Within r2SCAN on r2SCAN+rVV10 geometries, a Cl atom (bonded to 3 W of the surface) of reacted SiCl2 (split into ClSi (on W) and Cl (on W)) on adsorbate-free W (110) facet (0.88 nm⁻² coverage) (remark: other products may be lower) is found to have a Cl Bader charge (ground state) of -0.61 e, a QTAIM charge of Cl in the presence of the core hole, including the hole's charge of -0.12 e and an increase in the adsorbate's Bader electron population with the core hole (an overestimate of the charge transfer) of 0.56.

A Cl atom (in Cl4Ta; bonded to Ta, and to Zn of the surface) of reacted TaCl5 (split into Cl4Ta (on O and Zn) and Cl (on Zn)) on hydroxylated wurtzite ZnO(0001), with 5.6 bridging OH per nm² (coverage 0.92 per nm²) was studied in r2SCAN on r2SCAN+rVV10 geometries (remark: the slab has an unscreened polarization field; other products may be lower), where its Cl Bader charge (ground state) equals -0.66 e, its QTAIM charge of Cl in the presence of the core hole, including the hole's charge equals 0.02 e and its increase in the adsorbate's Bader electron population with the core hole (an overestimate of the charge transfer) equals 0.19.

Within r2SCAN on r2SCAN+rVV10 geometries, a Cl atom (bonded to 3 Co of the surface) of the adsorbed product of the step AlCl3 → AlCl2* + Cl* on bare Co(0001) (coverage 1.19 per nm²) (remark: the product may have lower forms) is found to have a Cl Bader charge (ground state) of -0.54 e, a QTAIM charge of Cl in the presence of the core hole, including the hole's charge of -0.04 e and an increase in the adsorbate's Bader electron population with the core hole (an overestimate of the charge transfer) of 0.56.

A complex of chlorine on the carbon site and interstitial oxygen in 4H-CSi (4H polytype, charge +3, on the C site with 4 Si at 1.88 to 1.90 Å, atom: Cl with 4 Si at 2.25 to 2.34 Å and 1 O at 2.55 Å, part of the defect) was studied in r²SCAN, where its net Bader charge on Cl in the ground state equals -0.90 e.

Within r2SCAN on r2SCAN+rVV10 geometries, a Cl atom (bonded to W, and to Ta of the surface; Cl-W 2.51 Å, Cl-surface Ta 2.46 Å; one of 2 alike) of intact adsorbed WCl5 on clean (100) facet of the cubic polymorph of TaN (distorted structure) (0.65 nm⁻² coverage) (remark: the thin slab distorts; the surface is metastable, as it has a lower form) is found to have a Cl Bader charge (ground state) of -0.60 e, a QTAIM charge of Cl in the presence of the core hole, including the hole's charge of -0.01 e and an increase in the adsorbate's Bader electron population with the core hole (an overestimate of the charge transfer) of 0.63.

Within r2SCAN on r2SCAN+rVV10 geometries, a Cl atom (bonded to Ga, and to Si of the surface) of intact adsorbed GaCl3 on pristine NiSi(010) in the Pnma setting with b as the smallest lattice parameter (0.89 nm⁻² coverage) (remark: the thin slab distorts; the surface is metastable, as it has a lower form; partly dissociated, with a bond stretched by over 18%; at best metastable, as a reacted form is lower) is found to have a Cl Bader charge (ground state) of -0.71 e, a QTAIM charge of Cl in the presence of the core hole, including the hole's charge of -0.08 e and an increase in the adsorbate's Bader electron population with the core hole (an overestimate of the charge transfer) of 0.52.

A Cl atom (bonded to Mo, and to 2 Rh of the surface; one of 2 alike) of intact adsorbed MoOCl4 on adsorbate-free Rh (111) facet (1.01 nm⁻² coverage) was studied in r2SCAN on r2SCAN+rVV10 geometries (remark: at best metastable, as a reacted form is lower), where its Cl Bader charge (ground state) equals -0.46 e, its QTAIM charge of Cl in the presence of the core hole, including the hole's charge equals -0.03 e and its increase in the adsorbate's Bader electron population with the core hole (an overestimate of the charge transfer) equals 0.71.

A Cl atom (in CH3Cl2Si; bonded to Si, and to Hf of the surface) of reacted SiMeCl3 (split into CH3Cl2Si (on Hf and O) and Cl (on Hf)) on hydroxylated (-111) surface of monoclinic HfO2 with 2.3 terminal and 2.3 bridging OH groups per nm² (0.76 nm⁻² coverage) was studied in r2SCAN on r2SCAN+rVV10 geometries (remark: other products may be lower), where its Cl Bader charge (ground state) equals -0.76 e, its QTAIM charge of Cl in the presence of the core hole, including the hole's charge equals -0.02 e and its increase in the adsorbate's Bader electron population with the core hole (an overestimate of the charge transfer) equals 0.16.

A Cl atom (in BCl2; bonded to B; one of 2 alike) of reacted BCl3 (split into BCl2 (on Si) and Cl (on Si)) on clean Si(111)-(2×2) adatom–rest-atom surface (0.65 nm⁻² coverage) was studied in r2SCAN on r2SCAN+rVV10 geometries (remark: the real surface's full reconstruction is left out; other products may be lower; less sure, as electrons probably drifted into a level that the hole pulls down), where its QTAIM charge of Cl in the presence of the core hole, including the hole's charge equals -0.01 e and its increase in the adsorbate's Bader electron population with the core hole (an overestimate of the charge transfer) equals 0.40.

Within r2SCAN on r2SCAN+rVV10 geometries, a Cl atom (bonded to C of the surface) of reacted BCl3 (split into BCl2 (on C) and Cl (on C)) on (2×1)-reconstructed bare diamond(100) surface with unbuckled dimers (0.99 nm⁻² coverage) (remark: other products may be lower) is found to have a Cl Bader charge (ground state) of -0.25 e, a QTAIM charge of Cl in the presence of the core hole, including the hole's charge of 0.25 e and an increase in the adsorbate's Bader electron population with the core hole (an overestimate of the charge transfer) of 0.44.

A Cl atom (in Cl2Sb; bonded to Sb; accepting an H bond from O; one of 2 alike) of the adsorbed product of the step O-H* + SbCl3 → O-SbCl2* + HCl on hydroxylated α-Al2O3(0001), with 15.3 bridging OH per nm² (coverage 0.73 per nm²) was studied in r2SCAN on r2SCAN+rVV10 geometries (remark: the product may have lower forms; less sure, as electrons probably drifted into a level that the hole pulls down), where its QTAIM charge of Cl in the presence of the core hole, including the hole's charge equals 0.06 e and its increase in the adsorbate's Bader electron population with the core hole (an overestimate of the charge transfer) equals 0.20.

Within r²SCAN, interstitial Cl in Hf (P63/mmc) (most stable site, Cl next to 6 Hf) is found to have a Cl Bader charge of -1.37 e and a volume of the Cl atom's Bader basin of 16.6 Å³.

A Cl atom (in Cl3Si; bonded to Si; one of 3 alike) of reacted SiHCl3 (split into Cl3HOSi (with OH from the slab, with no bond to the surface) and H (on Si)) on dimerized (100) face of Si0.5Ge0.5, each dimer carrying OH on its silicon atom and H on its germanium atom, with the OH groups zigzagging from side to side along the row (0.82 nm⁻² coverage) was studied in r2SCAN on r2SCAN+rVV10 geometries (remark: one random arrangement of the alloy; other products may be lower), where its Cl Bader charge (ground state) equals -0.75 e, its QTAIM charge of Cl in the presence of the core hole, including the hole's charge equals 0.03 e, its increase in the adsorbate's Bader electron population with the core hole (an overestimate of the charge transfer) equals 0.09 and its range of initial-state Cl 2p3/2 core-level shifts among like atoms (max − min) equals 0.07 eV.

A Cl atom (in ClH2Si; bonded to Si) of the adsorbed product of the step SiH2Cl2 → SiH2Cl* + Cl* on adsorbate-free Cu (100) facet (0.99 nm⁻² coverage) was studied in r2SCAN on r2SCAN+rVV10 geometries (remark: the product may have lower forms), where its Cl Bader charge (ground state) equals -0.74 e, its QTAIM charge of Cl in the presence of the core hole, including the hole's charge equals -0.07 e and its increase in the adsorbate's Bader electron population with the core hole (an overestimate of the charge transfer) equals 0.70.

A Cl atom (bonded to Mo, and to Si of the surface; one of 2 alike) of intact adsorbed MoOCl4 on bare CoSi2(111), ending in a Si-Co-Si trilayer (coverage 0.91 per nm²) was studied in r2SCAN on r2SCAN+rVV10 geometries (remark: partly dissociated, with a bond stretched by over 18%; at best metastable, as a reacted form is lower), where its Cl Bader charge (ground state) equals -0.66 e, its QTAIM charge of Cl in the presence of the core hole, including the hole's charge equals -0.07 e, its increase in the adsorbate's Bader electron population with the core hole (an overestimate of the charge transfer) equals 0.57 and its range of initial-state Cl 2p3/2 core-level shifts among like atoms (max − min) equals 0.13 eV.

Within r2SCAN on r2SCAN+rVV10 geometries, a Cl atom (bonded to Hf, and to Mo of the surface) of intact adsorbed HfCp2Cl2 on O-covered Mo(110) (0.50 ML, threefold sites, 2×1) (0.89 nm⁻² coverage) is found to have a Cl Bader charge (ground state) of -0.65 e, a QTAIM charge of Cl in the presence of the core hole, including the hole's charge of -0.04 e and an increase in the adsorbate's Bader electron population with the core hole (an overestimate of the charge transfer) of 0.45.

A Cl atom (bonded to 2 Al of the surface) of the adsorbed product of the step TiCl4 → TiCl3* + Cl* on clean AlN(10-10) slab (1.08 nm⁻² coverage) was studied in r2SCAN on r2SCAN+rVV10 geometries (remark: the product may have lower forms), where its Cl Bader charge (ground state) equals -0.84 e, its QTAIM charge of Cl in the presence of the core hole, including the hole's charge equals -0.05 e and its increase in the adsorbate's Bader electron population with the core hole (an overestimate of the charge transfer) equals 0.15.

Within r2SCAN on r2SCAN+rVV10 geometries, a Cl atom (bonded to B; Cl-B 1.80 Å) of intact adsorbed BCl3 on clean GaAs(110) slab (0.74 nm⁻² coverage) is found to have a Cl Bader charge (ground state) of -0.70 e, a QTAIM charge of Cl in the presence of the core hole, including the hole's charge of 0.03 e and an increase in the adsorbate's Bader electron population with the core hole (an overestimate of the charge transfer) of 0.36.

Within r2SCAN on r2SCAN+rVV10 geometries, a Cl atom (bonded to Hf) of intact adsorbed HfCl4 on (001)-oriented anatase TiO2 after surface hydroxylation (4.7 × 10¹⁴ terminal OH groups/cm²) (0.78 nm⁻² coverage) (remark: the real surface's full reconstruction is left out) is found to have a Cl Bader charge (ground state) of -0.61 e, a QTAIM charge of Cl in the presence of the core hole, including the hole's charge of 0.10 e and an increase in the adsorbate's Bader electron population with the core hole (an overestimate of the charge transfer) of 0.24.

Within r2SCAN on r2SCAN+rVV10 geometries, a Cl atom (bonded to Si; accepting an H bond from O) of intact adsorbed Si(nPr)Cl3 on hydroxylated monoclinic ZrO2(-111), with 4.5 bridging OH per nm² (coverage 0.75 per nm²) (remark: partly dissociated, with a bond stretched by over 18%; at best metastable, as a reacted form is lower; a bond of the surface opens) is found to have a Cl Bader charge (ground state) of -0.76 e, a QTAIM charge of Cl in the presence of the core hole, including the hole's charge of -0.02 e and an increase in the adsorbate's Bader electron population with the core hole (an overestimate of the charge transfer) of 0.17.

A Cl atom (bonded to Si, and to Si of the surface) of intact adsorbed SiCl4 on bare β-Si3N4(10-10) (coverage 0.76 per nm²) was studied in r2SCAN on r2SCAN+rVV10 geometries (remark: at best metastable, as a reacted form is lower), where its Cl Bader charge (ground state) equals -0.74 e, its QTAIM charge of Cl in the presence of the core hole, including the hole's charge equals -0.04 e and its increase in the adsorbate's Bader electron population with the core hole (an overestimate of the charge transfer) equals 0.15.

Within r2SCAN on r2SCAN+rVV10 geometries, a Cl atom (in Cl3Ti; bonded to Ti; Cl-Ti 2.19 Å) of the adsorbed product of the step TiCl4 → TiCl3* + Cl* on adsorbate-free Ge(100) with buckled Ge-Ge dimers in a p(2×2) arrangement (0.78 nm⁻² coverage) (remark: the product may have lower forms) is found to have a Cl Bader charge (ground state) of -0.56 e.

Chlorine diffusing interstitially in AlN2Ti (I41/amd) (at rest Cl takes a site of N and pushes that atom out, at the highest saddle for diffusion in three dimensions, Cl next to 2 Al and 2 Ti and 4 N, host N displaced off the lattice sites) was studied in r²SCAN, where its Cl Bader charge equals -0.84 e and its volume of the Cl atom's Bader basin equals 13.5 Å³.